DFT results

- (100)-oriented tetragonal Ag₃Cu surface (space group P4/nmm, tetragonal), 4.3 Å thick film: DFT-PBEsol electronic density of states near the Fermi level (within about 0.2 eV) 0.289 states/eV per atom
- (11-20)-oriented hexagonal YPt₂Ge surface (space group P6₃/mmc, hexagonal), 10.8 Å thick film: DFT-PBEsol electronic density of states near the Fermi level (within about 0.2 eV) 0.509 states/eV per atom
- (001)-oriented tetragonal ScZrBi surface (space group P4/nmm, tetragonal), 7.9 Å thick film: DFT-PBEsol electronic density of states near the Fermi level (within about 0.2 eV) 0.859 states/eV per atom
- (100)-oriented tetragonal SrCuCrAs₂ surface (space group I-4m2, tetragonal), 4.0 Å thick film: DFT-r2SCAN electronic density of states near the Fermi level (within about 0.2 eV) 0.216 states/eV per atom, near-EF spin polarization 100 %, largest atomic spin magnetic moment 3.308 Bohr magnetons
- (001)-oriented monoclinic Ta₂NbMo₈ surface (space group C2/m, monoclinic), 20.5 Å thick film: r2SCAN+SOC electronic density of states near the Fermi level (within about 0.2 eV) 0.600 states/eV per atom
- tetragonal TaNi₄Al₅ (space group P4/mmm, tetragonal): r2SCAN+rVV10 electronic density of states near the Fermi level (within about 0.2 eV) 0.371 states/eV per atom
- (11-20)-oriented hexagonal RuPt surface (space group P-6m2, hexagonal), 4.1 Å thick film: WC electronic density of states near the Fermi level (within about 0.2 eV) 1.857 states/eV per atom
- Ta6CrRu (space group I4/mmm), (100) surface, 8.9 Å film: vdW-DF-cx electronic density of states near the Fermi level (within about 0.2 eV) 0.985 states/eV per atom
- (100)-oriented tetragonal Sr₂NiO₃Cl surface (space group P4/nmm, tetragonal), 9.5 Å thick film: HISS electronic density of states near the Fermi level (within about 0.2 eV) 0.063 states/eV per atom, near-EF spin polarization 100 %, largest atomic spin magnetic moment 1.137 Bohr magnetons
- (10-10)-oriented hexagonal Mn₃Sn surface (space group P6₃/mmc, hexagonal), 4.6 Å thick film: DFT (LDA) (remark: doubtful: the run may have ended in a false, metastable or unconverged electronic or spin state) electronic density of states near the Fermi level (within about 0.2 eV) 2.204 states/eV per atom, largest atomic spin magnetic moment 0.000 Bohr magnetons
- TiWB2 (space group Pmc21): rev-vdW-DF2 electronic density of states near the Fermi level (within about 0.2 eV) 0.196 states/eV per atom
- (010)-oriented rhombohedral ordered In₀.₈Ga₀.₂Te₀.₆Se₀.₄ surface (space group R3m, rhombohedral), 4.2 Å thick film: DFT-r2SCAN (remark: doubtful) electronic density of states near the Fermi level (within about 0.2 eV) 0.038 states/eV per atom